Relaxed structures from a DFT study of interstitial Li at the P core of the 90° Shockley partial in GaP (F-43m)

They can include metastable forms and reference structures, such as a clean host or a free molecule. Learned potentials proposed many of the starting structures, and made any amorphous part.

The defect in the dipole's cell (Ga288LiP288, charge -2, net moment 1 μB), relaxed in r2SCAN:
577
Lattice="18.8726 -18.9398 0.0166 21.1277 18.9398 -0.0294 0 0 15.4207" pbc="T T T"
P 19.646 -16.169 0.023
Ga 21.846 -15.367 0.018
P 15.069 -13.014 0.011
P 21.749 -13.004 0.01
Ga 17.299 -12.22 0.012
P 10.555 -9.857 0.014
P 17.275 -9.852 0.007
Ga 19.507 -9.063 0.006
P 19.549 -6.699 0.006
Ga 8.265 -5.872 0.011
Ga 21.781 -5.903 0.004
Ga 28.388 -5.935 0.011
P 28.455 -3.572 0.007
P 8.179 -3.511 0.011
P 21.911 -3.539 0.005
Ga 17.492 -2.753 0.003
Ga 3.67 -2.748 0.015
Ga 24.151 -2.741 0.001
P 17.818 -0.403 0.004
Ga 1.105 0.409 0.043
Ga 7.598 0.4 0.046
Ga 20.048 0.408 -0.004
P 34.081 2.704 0.003
P 20.319 2.765 -0.005
Ga 29.426 3.476 0.037
Ga 15.992 3.615 -0.004
Ga 22.559 3.569 -0.01
Ga 36.301 3.557 -0.005
P 22.671 5.931 -0.009
P 29.426 5.871 0
P 16.065 5.955 -0.007
Ga 18.271 6.727 -0.009
Ga 24.911 6.716 -0.01
Ga 31.674 6.685 -0.007
P 11.663 9.071 -0.015
P 18.295 9.076 -0.012
P 24.949 9.082 -0.012
Ga 13.883 9.809 -0.006
Ga 20.503 9.872 -0.012
Ga 27.186 9.874 -0.01
P 13.869 12.144 0.009
P 20.473 12.228 -0.016
P 27.165 12.243 -0.017
Ga 22.684 13.026 -0.016
P 22.586 15.383 -0.019
Ga 30.694 -2.895 0.139
P 3.34 -0.392 0.082
Ga 13.375 0.595 0.234
P 31.325 -0.604 0.559
Ga 11.155 0.593 1.294
P 33.346 -0.619 1.605
P 11.77 -3.427 1.787
P 10.544 2.838 1.823
P 16.311 -16.179 1.948
Ga 18.527 -15.371 1.948
P 18.42 -13.01 1.939
P 25.04 -12.967 1.913
Ga 13.9 -12.26 1.938
Ga 20.639 -12.217 1.935
P 13.904 -9.869 1.931
P 20.614 -9.855 1.931
P 27.216 -9.84 1.913
Ga 16.148 -9.07 1.936
Ga 22.83 -9.051 1.93
Ga 29.433 -9.106 1.927
Ga 9.435 -9.029 1.945
P 29.429 -6.771 1.938
P 16.193 -6.696 1.939
P 22.87 -6.693 1.929
P 9.449 -6.63 1.934
Ga 18.441 -5.911 1.934
Ga 25.092 -5.904 1.927
Ga 11.707 -5.815 1.872
P 4.835 -3.525 1.948
P 18.571 -3.545 1.938
P 25.206 -3.544 1.929
Ga 33.778 -2.936 1.884
Ga 27.435 -2.769 1.948
Ga 14.118 -2.696 1.903
Ga 20.823 -2.742 1.927
P 21.137 -0.388 1.911
P 27.792 -0.419 1.928
Ga 23.411 0.41 1.871
Ga 37.77 0.4 1.91
P 4.075 2.772 1.926
P 17.029 2.764 1.922
P 23.676 2.768 1.902
Ga 32.815 3.415 1.923
Ga 25.953 3.538 1.899
Ga 6.241 3.625 1.89
Ga 19.243 3.563 1.924
Ga 12.707 3.679 1.894
P 32.787 5.83 1.913
P 19.351 5.924 1.921
P 26.038 5.914 1.906
P 12.757 6.005 1.917
Ga 14.975 6.721 1.922
Ga 21.572 6.722 1.92
Ga 28.294 6.695 1.924
Ga 8.365 6.761 1.872
P 14.984 9.058 1.926
P 21.61 9.084 1.917
P 28.325 9.083 1.915
Ga 17.187 9.846 1.916
Ga 23.836 9.88 1.917
P 17.156 12.193 1.908
P 23.814 12.244 1.914
Ga 19.349 13.004 1.909
Ga 26.043 13.05 1.917
P 19.248 15.36 1.9
Ga 21.436 16.172 1.902
P 21.13 18.534 1.91
Ga 31.652 -6.088 1.976
Ga 7.065 -2.678 1.979
P 14.624 -0.38 1.975
Ga 4.474 0.417 1.99
Ga 16.817 0.4 1.951
P 30.473 2.685 2.009
P 31.637 -3.78 2.051
P 6.755 -0.321 2.102
Ga 30.036 0.345 2.25
P 11.31 -0.346 3.519
Ga 26.13 -9.063 3.846
P 12.809 -6.639 3.832
P 34.849 -3.638 3.847
P 21.9 -3.546 3.85
Ga 24.133 -2.745 3.849
Ga 10.754 -2.64 3.767
P 24.408 -0.389 3.826
P 36.62 -0.426 3.768
Ga 34.28 0.295 3.767
Ga 1.084 0.404 3.846
Ga 26.644 0.412 3.81
P 34.002 2.666 3.834
P 13.734 2.77 3.81
P 20.332 2.763 3.845
P 7.28 2.896 3.838
Ga 15.942 3.55 3.845
Ga 36.246 3.516 3.834
Ga 22.574 3.562 3.837
Ga 9.474 3.668 3.768
P 22.685 5.929 3.841
P 9.463 6.006 3.791
Ga 18.25 6.702 3.848
Ga 24.927 6.721 3.838
Ga 31.657 6.659 3.845
Ga 11.667 6.757 3.842
P 11.662 9.088 3.845
P 18.28 9.059 3.847
P 24.971 9.096 3.839
Ga 20.491 9.859 3.844
Ga 27.212 9.907 3.843
P 20.458 12.218 3.839
P 27.22 12.296 3.838
Ga 16.052 12.959 3.839
Ga 22.67 13.015 3.838
P 22.562 15.374 3.831
Ga 18.127 16.162 3.818
P 19.648 -16.172 3.869
Ga 21.852 -15.368 3.87
P 15.041 -13.051 3.862
P 21.746 -13.008 3.861
Ga 17.277 -12.243 3.864
Ga 23.95 -12.206 3.854
P 10.551 -9.876 3.867
P 17.266 -9.874 3.859
P 23.92 -9.848 3.854
Ga 19.498 -9.076 3.857
Ga 12.782 -9.037 3.852
P 19.545 -6.712 3.856
P 26.151 -6.714 3.855
Ga 28.369 -5.962 3.867
Ga 15.074 -5.877 3.864
Ga 21.773 -5.906 3.853
Ga 8.337 -5.771 3.868
P 28.428 -3.617 3.878
P 15.173 -3.505 3.872
P 8.362 -3.357 3.873
Ga 3.64 -2.759 3.862
Ga 17.464 -2.74 3.861
P 3.314 -0.4 3.862
P 17.808 -0.39 3.909
Ga 13.519 0.391 3.884
Ga 20.059 0.405 3.859
P 27.025 2.758 3.85
Ga 29.33 3.517 3.913
P 16.039 5.91 3.85
P 29.392 5.895 3.871
Ga 13.888 9.803 3.863
P 13.874 12.126 3.886
Ga 30.629 -2.855 3.971
Ga 7.739 0.592 4.1
P 31.025 -0.569 4.15
Ga 9.952 0.588 5.164
P 33.377 -0.546 5.722
Ga 37.737 0.381 5.705
P 10.519 2.835 5.678
Ga 12.72 3.588 5.745
Ga 8.367 6.747 5.732
P 21.137 18.541 5.738
P 16.287 -16.195 5.783
Ga 18.512 -15.387 5.791
P 18.409 -13.023 5.79
P 25.035 -12.971 5.792
Ga 13.883 -12.28 5.786
Ga 20.63 -12.227 5.788
P 13.897 -9.886 5.775
P 20.603 -9.864 5.786
P 27.216 -9.851 5.769
Ga 16.141 -9.086 5.783
Ga 22.819 -9.06 5.778
Ga 29.429 -9.101 5.786
Ga 9.433 -9.035 5.792
P 29.426 -6.771 5.794
P 16.192 -6.713 5.778
P 22.851 -6.702 5.781
P 9.447 -6.637 5.793
Ga 31.642 -6.053 5.827
Ga 18.438 -5.923 5.78
Ga 25.071 -5.915 5.779
Ga 11.703 -5.82 5.776
P 4.809 -3.551 5.78
P 18.569 -3.56 5.776
P 25.166 -3.559 5.783
P 11.758 -3.428 5.775
Ga 20.816 -2.755 5.775
Ga 27.385 -2.78 5.791
Ga 33.763 -2.846 5.78
Ga 7.025 -2.694 5.78
Ga 14.077 -2.677 5.821
P 21.118 -0.401 5.777
P 27.607 -0.425 5.757
Ga 4.305 0.404 5.817
Ga 16.668 0.405 5.832
Ga 23.345 0.418 5.758
P 30.418 2.633 5.839
P 4.064 2.773 5.783
P 17.012 2.758 5.778
P 23.651 2.772 5.775
Ga 32.773 3.375 5.776
Ga 19.239 3.548 5.772
Ga 6.24 3.621 5.785
Ga 25.914 3.563 5.777
P 32.77 5.802 5.768
P 12.748 5.942 5.757
P 19.349 5.913 5.773
P 26.024 5.93 5.777
Ga 14.959 6.702 5.781
Ga 21.573 6.709 5.77
Ga 28.279 6.708 5.795
P 14.977 9.047 5.795
P 21.608 9.072 5.769
P 28.319 9.09 5.78
Ga 17.181 9.844 5.775
Ga 23.833 9.866 5.767
P 17.149 12.194 5.774
P 23.805 12.229 5.762
Ga 19.343 13.009 5.764
Ga 26.03 13.031 5.761
P 19.242 15.366 5.752
Ga 21.433 16.177 5.756
P 31.63 -3.746 5.873
P 6.491 -0.378 5.852
P 14.374 -0.323 5.941
Ga 29.851 0.26 5.948
P 9.799 -0.369 7.368
Ga 10.404 -2.664 7.613
Ga 9.49 3.64 7.621
P 19.637 -16.177 7.718
Ga 21.839 -15.375 7.72
P 15.043 -13.044 7.716
P 21.741 -13.013 7.715
Ga 17.28 -12.239 7.717
Ga 23.936 -12.186 7.707
P 10.546 -9.877 7.721
P 17.26 -9.869 7.715
P 23.908 -9.84 7.707
Ga 12.788 -9.065 7.703
Ga 19.493 -9.077 7.713
Ga 26.123 -9.071 7.696
P 12.834 -6.683 7.683
P 19.532 -6.712 7.714
P 26.133 -6.728 7.705
Ga 28.346 -5.979 7.714
Ga 8.265 -5.874 7.721
Ga 15.092 -5.906 7.707
Ga 21.76 -5.915 7.71
P 21.873 -3.553 7.711
P 28.389 -3.644 7.715
P 34.837 -3.624 7.72
P 8.18 -3.513 7.72
P 15.22 -3.544 7.704
Ga 17.489 -2.759 7.709
Ga 24.1 -2.751 7.704
Ga 3.664 -2.75 7.718
P 17.816 -0.408 7.709
P 24.351 -0.393 7.705
P 36.769 -0.434 7.667
Ga 34.511 0.228 7.669
Ga 1.076 0.4 7.72
Ga 20.045 0.404 7.697
Ga 26.58 0.407 7.666
P 27.005 2.748 7.713
P 34.032 2.666 7.693
P 7.331 2.784 7.691
P 20.319 2.76 7.706
P 13.806 2.893 7.699
Ga 36.28 3.524 7.694
Ga 15.998 3.611 7.707
Ga 22.56 3.562 7.708
P 22.673 5.925 7.705
P 29.389 5.874 7.73
P 9.458 5.981 7.655
P 16.069 5.952 7.708
Ga 11.669 6.729 7.681
Ga 18.274 6.726 7.702
Ga 24.912 6.713 7.71
Ga 31.646 6.659 7.689
P 11.665 9.066 7.687
P 18.295 9.077 7.701
P 24.949 9.079 7.703
Ga 13.877 9.828 7.723
Ga 20.504 9.872 7.696
Ga 27.186 9.87 7.71
P 20.469 12.229 7.69
P 27.165 12.24 7.697
Ga 16.043 12.975 7.703
Ga 22.681 13.024 7.69
P 22.58 15.383 7.681
Ga 18.132 16.144 7.687
Ga 30.589 -2.902 7.792
P 3.321 -0.395 7.774
Ga 7.598 0.399 7.754
Ga 29.316 3.484 7.752
P 13.853 12.166 7.753
P 30.777 -0.616 7.873
Ga 13.382 0.594 7.942
Li 32.135 1.152 8.453
Ga 11.159 0.593 9.003
P 11.77 -3.429 9.496
P 10.546 2.838 9.533
P 16.312 -16.183 9.646
Ga 18.527 -15.376 9.645
P 18.417 -13.015 9.643
P 25.039 -12.971 9.62
Ga 13.912 -12.256 9.65
Ga 20.635 -12.224 9.641
P 13.903 -9.869 9.639
P 20.603 -9.864 9.639
P 27.219 -9.845 9.619
Ga 16.147 -9.071 9.645
Ga 22.817 -9.066 9.638
Ga 29.443 -9.114 9.628
P 29.437 -6.783 9.629
P 16.188 -6.698 9.649
P 22.844 -6.71 9.638
P 9.449 -6.634 9.642
Ga 18.435 -5.915 9.644
Ga 25.062 -5.932 9.632
Ga 11.707 -5.818 9.579
P 25.141 -3.576 9.631
Ga 27.354 -2.814 9.627
Ga 33.764 -2.779 9.646
Ga 14.12 -2.698 9.612
Ga 20.804 -2.749 9.643
P 27.545 -0.451 9.602
P 33.451 -0.478 9.634
Ga 23.307 0.419 9.636
Ga 37.798 0.396 9.608
P 4.071 2.77 9.63
P 17.032 2.759 9.634
P 23.653 2.769 9.643
Ga 6.239 3.621 9.597
Ga 19.245 3.557 9.638
Ga 12.708 3.68 9.604
P 19.354 5.918 9.63
P 26.029 5.919 9.644
P 32.783 5.859 9.627
P 12.757 6.007 9.627
Ga 14.975 6.724 9.634
Ga 21.573 6.719 9.632
Ga 8.366 6.757 9.579
P 14.985 9.063 9.642
P 21.611 9.082 9.627
P 28.325 9.072 9.641
Ga 17.188 9.852 9.629
Ga 23.835 9.881 9.629
P 17.156 12.199 9.625
P 23.814 12.246 9.622
Ga 19.351 13.006 9.62
Ga 26.042 13.052 9.626
P 19.255 15.36 9.612
Ga 21.441 16.17 9.608
P 21.152 18.532 9.609
Ga 9.433 -9.034 9.653
Ga 31.626 -5.976 9.699
P 18.557 -3.551 9.651
P 4.833 -3.523 9.653
Ga 7.063 -2.678 9.685
P 14.627 -0.382 9.686
P 21.07 -0.392 9.651
Ga 4.463 0.415 9.687
Ga 16.824 0.395 9.663
P 30.458 2.627 9.695
Ga 25.931 3.548 9.654
Ga 32.879 3.479 9.675
Ga 28.292 6.68 9.666
P 31.595 -3.635 9.767
P 6.747 -0.321 9.807
Ga 29.782 0.246 9.822
P 11.31 -0.346 11.228
Ga 34.573 0.377 11.433
P 12.809 -6.635 11.541
P 28.332 -3.75 11.539
Ga 10.754 -2.64 11.475
Ga 26.566 0.378 11.516
P 13.732 2.77 11.521
P 7.277 2.898 11.547
Ga 36.314 3.563 11.548
Ga 9.473 3.67 11.477
P 9.463 6.009 11.501
P 20.465 12.218 11.546
P 27.219 12.299 11.55
Ga 22.674 13.018 11.546
P 22.569 15.376 11.539
Ga 18.156 16.169 11.54
P 19.645 -16.172 11.575
Ga 21.849 -15.372 11.576
P 15.077 -13.012 11.574
P 21.741 -13.014 11.569
Ga 17.305 -12.221 11.572
Ga 23.945 -12.219 11.562
P 10.551 -9.867 11.578
P 17.277 -9.857 11.569
P 23.906 -9.867 11.562
Ga 19.506 -9.07 11.568
Ga 26.116 -9.097 11.552
Ga 12.787 -9.03 11.562
P 26.117 -6.759 11.558
P 19.543 -6.708 11.568
Ga 28.339 -6.066 11.554
Ga 15.076 -5.875 11.575
Ga 21.768 -5.91 11.566
Ga 8.337 -5.77 11.576
P 21.883 -3.551 11.567
P 34.865 -3.61 11.552
P 15.171 -3.504 11.585
P 8.361 -3.356 11.581
Ga 3.645 -2.757 11.57
Ga 24.11 -2.76 11.562
Ga 17.462 -2.74 11.58
P 3.322 -0.397 11.571
P 17.795 -0.391 11.638
P 24.351 -0.402 11.568
P 36.803 -0.407 11.556
Ga 1.096 0.408 11.554
Ga 13.519 0.391 11.595
Ga 20.04 0.407 11.606
P 27.055 2.715 11.58
P 34.096 2.73 11.566
P 20.325 2.764 11.569
Ga 15.941 3.545 11.554
Ga 22.564 3.569 11.569
P 29.42 5.833 11.599
P 16.04 5.904 11.557
P 22.681 5.935 11.561
Ga 18.251 6.697 11.556
Ga 24.921 6.731 11.563
Ga 31.665 6.673 11.568
Ga 11.669 6.762 11.553
P 11.664 9.095 11.556
P 18.285 9.053 11.551
P 24.969 9.104 11.556
Ga 13.883 9.833 11.566
Ga 20.493 9.859 11.553
Ga 27.212 9.911 11.559
P 13.87 12.169 11.581
Ga 16.058 12.983 11.552
Ga 30.463 -2.899 11.71
Ga 29.405 3.421 11.659
Ga 7.734 0.593 11.806
P 29.9 -0.597 12.208
Ga 9.949 0.587 12.871
P 27.86 -0.584 13.23
P 33.543 -0.439 13.347
P 10.516 2.835 13.388
Ga 8.369 6.75 13.445
P 16.321 -16.172 13.512
Ga 18.536 -15.372 13.51
P 18.424 -13.009 13.504
P 25.037 -12.969 13.504
Ga 13.944 -12.215 13.5
Ga 20.641 -12.221 13.501
P 20.608 -9.859 13.498
P 13.923 -9.839 13.487
P 27.221 -9.845 13.481
Ga 16.165 -9.058 13.496
Ga 22.822 -9.063 13.49
Ga 29.437 -9.094 13.502
Ga 9.434 -9.03 13.505
P 29.436 -6.758 13.504
P 16.205 -6.692 13.491
P 22.851 -6.708 13.493
P 9.447 -6.633 13.503
Ga 31.65 -6.021 13.527
Ga 18.45 -5.91 13.496
Ga 25.071 -5.941 13.489
Ga 11.704 -5.818 13.488
P 18.578 -3.551 13.495
P 25.151 -3.588 13.49
P 4.81 -3.546 13.492
P 11.756 -3.426 13.486
Ga 27.371 -2.887 13.459
Ga 33.765 -2.808 13.457
Ga 7.026 -2.692 13.49
Ga 14.075 -2.676 13.534
Ga 20.826 -2.748 13.5
P 21.136 -0.395 13.515
Ga 4.305 0.407 13.532
Ga 23.371 0.419 13.513
Ga 37.848 0.413 13.471
P 4.061 2.775 13.495
P 17.005 2.758 13.491
P 23.668 2.774 13.493
Ga 32.941 3.535 13.503
Ga 6.239 3.623 13.496
Ga 12.716 3.589 13.455
Ga 19.23 3.552 13.488
Ga 25.941 3.553 13.483
P 12.745 5.945 13.468
P 19.345 5.915 13.485
P 26.034 5.924 13.488
P 32.841 5.909 13.487
Ga 14.958 6.701 13.482
Ga 21.566 6.716 13.483
Ga 28.294 6.692 13.5
P 14.979 9.046 13.486
P 21.606 9.078 13.48
P 28.325 9.081 13.486
Ga 17.186 9.835 13.476
Ga 23.83 9.874 13.48
P 17.166 12.182 13.466
P 23.806 12.236 13.474
Ga 19.357 13.006 13.474
Ga 26.031 13.037 13.471
P 19.267 15.363 13.466
Ga 21.455 16.178 13.473
P 21.208 18.546 13.48
P 31.627 -3.684 13.567
P 6.491 -0.376 13.563
Ga 16.657 0.406 13.553
P 30.702 2.686 13.582
P 14.366 -0.322 13.655
Ga 31.367 0.378 13.77
P 9.798 -0.368 15.077
Ga 10.402 -2.662 15.324
Ga 26.898 0.39 15.342
Ga 34.564 0.352 15.278
Ga 9.488 3.641 15.332
Ga 23.944 -12.175 15.421
P 23.923 -9.825 15.42
Ga 12.797 -9.05 15.419
Ga 26.14 -9.05 15.409
P 12.838 -6.671 15.396
P 26.167 -6.697 15.418
Ga 15.097 -5.898 15.421
P 34.864 -3.65 15.37
P 15.222 -3.538 15.417
P 24.563 -0.394 15.364
P 36.783 -0.42 15.379
P 27.11 2.746 15.379
P 7.329 2.785 15.403
P 13.802 2.893 15.409
P 9.457 5.983 15.368
Ga 11.667 6.732 15.394
Ga 16.062 12.947 15.386
Ga 18.148 16.151 15.386
